Calculated properties

crystal & theory & remark & result \\
\hline
La₂Si₂O₇ (011) (P2₁/c) with a Zr₂InN (0001) (P6₃/mmc) overlayer & r2SCAN+rVV10 & this method failed a lab check: work of separation & work of separation W_sep 0.925 J/m^2 \\
BiVO₄ (001) (Pbcn) with a BaAgSb (101̄2) (P6₃/mmc) overlayer & r2SCAN+rVV10 & - & work of separation W_sep 1.18 J/m^2; shortest film–substrate distance 2.39 angstrom; interface dipole barrier -1.33 eV \\
Al0.625Ga0.375As/Al0.375Ga0.625As on GaAs(110) & HSE06 with spin–orbit coupling & - & electron barrier from Al₀.₆₂₅Ga₀.₃₇₅As into Al₀.₃₇₅Ga₀.₆₂₅As 1.11e-05 eV; hole barrier from Al₀.₆₂₅Ga₀.₃₇₅As into Al₀.₃₇₅Ga₀.₆₂₅As -0.141 eV; calculated Eg(Al₀.₆₂₅Ga₀.₃₇₅As) 1.95 eV; calculated Eg(Al₀.₃₇₅Ga₀.₆₂₅As) 1.81 eV \\
SnF₃ (110) (Fm3̄m) with an YF₃ (010) (Pnma) overlayer & r2SCAN+rVV10 & - & work of separation W_sep 0.473 J/m^2; shortest film–substrate distance 2.38 angstrom; interface dipole barrier 0.260 eV \\